DFT results

When HfTaMn2 [Fm-3m] is calculated with SevenNet-l3i5 (machine-learned potential), the volume is 15 Å³ per atom.
When CsRbNa2Cu2P2 [Pm] is calculated with WC, the volume is 26 Å³ per atom.
We ran PET-OMat-S+D3(BJ) (machine-learned potential) on HfTiNiSi2 [I-4m2] and found that its volume is 15 Å³ per atom.
When Pt4PdCu4 [I4/mmm] is calculated with EAM (force field), the volume is 13 Å³ per atom.
We ran HSE12 on Mg6TeSe5 [C2/m] and found that its volume is 21 Å³ per atom.
We ran MACE-MPA-0 (machine-learned potential) on Sr3Au2Sn3Pb [Cm] (remark: doubtful: this method may have relaxed the cell to another structure than the given one) and found that its volume is 30 Å³ per atom.
When SbTeSe [P-1] is calculated with SOGGA (remark: doubtful: the k-mesh, or the interpolation on it, may be too coarse), the volume is 28 Å³ per atom.
We ran DFT-PBEsol on Cs4Pb4I9Br3 [Pm] and found that its volume is 42 Å³ per atom.
When K2MnI5 [I4mm] is calculated with r²SCAN+rVV10, the volume is 42 Å³ per atom.
We ran PET-MAD-S 1.6 (machine-learned potential) on Sr2Pd2Si3Ge3 [C2] and found that its volume is 20 Å³ per atom.
When Ru6GaGe [P-6m2] is calculated with DFT-PBEsol, the volume is 14 Å³ per atom.
When Ti4NiPt [P4/mmm] is calculated with HSE12s, the volume is 15 Å³ per atom.
When Cd3SSeTe [Cc] is calculated with r²SCAN+D4, the volume is 29 Å³ per atom.
When BeMg3S4 [I-42m] is calculated with DFT-PBEsol, the volume is 20 Å³ per atom.
When irarsite (IrAsS) [P213] is calculated with DFT-r2SCAN, the volume is 16 Å³ per atom.
We ran DFT-PBEsol on BaAgSi [P63/mmc] and found that its volume is 27 Å³ per atom.
When PtPd5As [P4/mmm] is calculated with DFT-PBEsol, the volume is 15 Å³ per atom.
We ran DFT-r2SCAN on TiIrRhAl [Imm2] and found that its volume is 14 Å³ per atom.
We ran DFT-r2SCAN on BePb3S4 [P-43m] and found that its volume is 29 Å³ per atom.
When SrMgC4 [C2/m] is calculated with DFT-HSE06, the volume is 16 Å³ per atom.
When CsCl-type DyAl is calculated with DFT-PBEsol, the volume is 23 Å³ per atom.
When CsRbBi2S4 [C2] is calculated with PET-MAD-S 1.6 (machine-learned potential), the volume is 36 Å³ per atom.
We ran DFT-PBEsol on ZrMoSi [Fmmm] and found that its volume is 17 Å³ per atom.
When La18Ir3CoNi2 [P-1] is calculated with DFT-r2SCAN, the volume is 35 Å³ per atom.